Simulation summary

RPBE predicts that cubic perovskite BaTiO₃ has a formation energy of -2.89 eV/atom. Measurements on BaTiO3 (P4mm) find a formation enthalpy of -1659.8 kJ/mol (298 K).

r2SCAN+U gives layered LiCoO2 (space group R-3m) (remark: the highest of several in any direction) a LO phonon at Γ of 713 cm⁻¹.

PBE+D3 gives CsCl-type CsI (space group Pm-3m) a formation energy of -1.58 eV/atom. Experimentally, it has a formation enthalpy of -337 kJ/mol (298 K).

optB86b-vdW predicts that CsSCN (space group Pnma) has a formation energy of -0.54 eV/atom. Measurements on it find a formation enthalpy of -50 kcal/mol (298 K, thiocyanate).

BEEF-vdW predicts that A15 Nb₃Ir has a magnetic moment of 0.00 μB/atom.

PBE0 predicts that MnB₄ (space group P2₁/c) has an isotropic shear modulus of 281 GPa, an isotropic Young's modulus of 639 GPa, an isotropic Poisson's ratio of 0.136, an elastic constant C11 of 590 GPa, an elastic constant C12 of 81.6 GPa and an elastic constant C13 of 111 GPa.

vdW-DF2 gives HfB2O5 (space group P21/c) an elastic constant C33 of 404 GPa, an elastic constant C44 of 138 GPa and an elastic constant C66 of 115 GPa.

B3LYP gives ZrSiS (space group P4/nmm) an isotropic shear modulus of 87.4 GPa, an isotropic Young's modulus of 212 GPa, an isotropic Poisson's ratio of 0.212, an elastic constant C11 of 261 GPa, an elastic constant C12 of 54.8 GPa and an elastic constant C13 of 72.6 GPa.